Calculated properties

Ga3AlPAs3 (R3m, rhombohedral), -1% (0001) biaxial strain
functional: PET-MAD-S 1.6+D3(BJ) (machine-learned potential)
E_strain: 2.302 meV per atom
mean in-plane normal stress in the tension-positive convention: -1.695 GPa

HfZrO4 (I41/a, tetragonal), under +4.5% shear between [110] and [001]
functional: DFT (PBE)
E_strain: 0.970 meV per atom
shear component of the stress tensor: 0.541 GPa

GeSi9 (I-4, tetragonal), -1.6% (001) biaxial strain
functional: DFT (PBEsol)
E_strain: 5.480 meV per atom
mean in-plane normal stress in the tension-positive convention: -2.785 GPa

TiWO5 (Amm2, orthorhombic), under +4.5% shear between [100] and [010]
functional: PET-MAD-S 1.6 (machine-learned potential)
E_strain: 5.399 meV per atom
shear component of the stress tensor: 2.999 GPa

Mg2SiSe6S, freestanding sheet, +1.5% in-plane biaxial strain
functional: DFT (PBE)
remark: doubtful: the cells may differ in a second way, such as a distortion that only some of them made, so their differences needn't come from the stated change
E_strain: 54.27 meV per atom
mean normal membrane stress (tension positive): 2.936 N/m

W2S3Se (P3m1), -0.5% biaxial strain in the (0001) plane
functional: PET-OMAD-S+D3(BJ) (machine-learned potential)
E_strain: 0.833 meV per atom
mean in-plane normal stress in the tension-positive convention: -1.577 GPa

MoSTe (P-3m1, trigonal), +3% (0001) biaxial strain
functional: PBE+D3(BJ)
E_strain: 22.09 meV per atom
mean in-plane normal stress in the tension-positive convention: 5.426 GPa

K2PtSeS (Pmmm, orthorhombic), -1.6% (001) biaxial strain
functional: DFT (LDA)
E_strain: 4.676 meV per atom
mean in-plane normal stress in the tension-positive convention: -1.944 GPa

K2Ag2SeTe (P4mm, tetragonal), +2% (001) biaxial strain
functional: PET-OMat-S (machine-learned potential)
E_strain: 2.783 meV per atom
mean in-plane normal stress in the tension-positive convention: 0.724 GPa

PdPtTe2 (P-3m1), +1.2% uniaxial strain along [1-100]
functional: PET-OMAD-S (machine-learned potential)
E_strain: 0.448 meV per atom
applied uniaxial stress (σ > 0 for tension): 0.652 GPa

anhydrite (CaSO4), +1% (100) biaxial strain
functional: PET-OMAD-S (machine-learned potential)
E_strain: 1.250 meV per atom
mean in-plane normal stress in the tension-positive convention: 1.549 GPa

Pb3Sn3STe5 (Pmmm, orthorhombic), +1.5% strain along the [001] axis, no transverse cell relaxation
functional: DFT (PBE)
E_strain: 1.688 meV per atom
applied uniaxial stress (σ > 0 for tension): 1.067 GPa

Sn3GeSi2N8 (Pm, monoclinic), -1.5% (010) biaxial strain
functional: PET-OMat-S+D3(BJ) (machine-learned potential)
E_strain: 5.195 meV per atom
mean in-plane normal stress in the tension-positive convention: -4.302 GPa

Ta2O5 (Cmmm, orthorhombic), -2.4% (001) biaxial strain
functional: DFT (PBEsol)
E_strain: 33.04 meV per atom
mean in-plane normal stress in the tension-positive convention: -16.53 GPa

Zr5CN4 (C2/m, monoclinic), +2% (001) biaxial strain
functional: MACE-MPA-0 (machine-learned potential)
E_strain: 15.00 meV per atom
mean in-plane normal stress in the tension-positive convention: 9.380 GPa

Ba3Ti2SnO9 (Cmm2, orthorhombic), +2.4% strain along the [010] axis, no transverse cell relaxation
functional: RPBE
E_strain: 6.397 meV per atom
applied uniaxial stress (σ > 0 for tension): 5.721 GPa

Sc3In2N5 (I4/mmm, tetragonal), +1% (001) biaxial strain
functional: MACE-MPA-0+D3(BJ) (machine-learned potential)
E_strain: 2.788 meV per atom
mean in-plane normal stress in the tension-positive convention: 3.688 GPa

CoAgCu2Al6 (P3m1, trigonal), uniaxially strained by -1.6% along [0001]
functional: DFT (PBEsol)
remark: doubtful
E_strain: 3.072 meV per atom

CrNbO4 (I-4m2, tetragonal), +1% (110) biaxial strain
functional: SevenNet-l3i5 (machine-learned potential)
E_strain: 1.252 meV per atom
mean in-plane normal stress in the tension-positive convention: 1.612 GPa

ScInO3 (R3c), +2% biaxial strain in the (0001) plane
functional: PET-OMAD-S (machine-learned potential)
E_strain: 8.768 meV per atom
mean in-plane normal stress in the tension-positive convention: 5.869 GPa

TaVN2 (P3m1), -2% uniaxial strain along [0001]
functional: DFT (r2SCAN)
remark: doubtful
E_strain: 7.818 meV per atom

GaBS2 (P-6m2, hexagonal), -1.2% (0001) biaxial strain
functional: DFT (LDA)
E_strain: 4.006 meV per atom
mean in-plane normal stress in the tension-positive convention: -2.964 GPa

CaAuAs (P63/mmc, hexagonal), (10-10) in-plane biaxial strain of +2%, no out-of-plane cell relaxation
functional: vdW-DF-cx
E_strain: 7.851 meV per atom
mean in-plane normal stress in the tension-positive convention: 2.645 GPa

Au5CuSn6 (P-3m1, trigonal), +1.6% (0001) biaxial strain
functional: SevenNet-l3i5 (machine-learned potential)
E_strain: 2.731 meV per atom
mean in-plane normal stress in the tension-positive convention: 1.196 GPa